At the RPBE ΔSCF on r2SCAN+rVV10 geometries level, a surface Mo atom (bonded to 2 O and 10 Mo, and to N of the adsorbate; 1.1 Å below the adsorbate-free surface's top heavy atom) beside intact adsorbed Zr(NMe2)4 on Mo(110)-(2×1) with 0.5 ML of O in threefold hollow sites (at a coverage of 0.89/nm²) (remark: its lab check passed, but had no case like this; partly dissociated, with a bond stretched by over 18%) shows an EB(Mo 3d5/2) (EF = 0, calibrated to one experimental line) of 228.33 eV and a molybdenum 3d5/2 core-electron binding energy shift (ΔCEBE) from the same level in the substrate of 0.44 eV.